DFT results

| formula | space group | method | remark | E_f [eV per atom] |
|---|---|---|---|---|
| MgZnTe2 | Pmn21 | DFT (r2SCAN) | - | -0.8 |
| As₂Ir₂Rb | I4/mmm | AM05 | - | -0.4 |
| Ag₂GeHgS₂Se₂ | Fmm2 | DFT (PBEsol) | - | -0.2 |
| Mo₂Ta₃W | P4/mmm | SCAN | - | -0.2 |
| Cu₈NiTi₃ | P3̄m1 | PET-OMat-S (machine-learned potential) | - | 0.0 |
| SrAl2Te4 | I422 | PET-OMAD-S (machine-learned potential) | - | -0.8 |
| AlBa₃Ga₂La₃Si₃ | C2 | AM05 | doubtful: it includes the strain energy of another functional's geometry | -0.5 |
| luzonite-type Ga₃InP₄ | P4̄3m | hybrid DFT (HSE06) | - | -0.4 |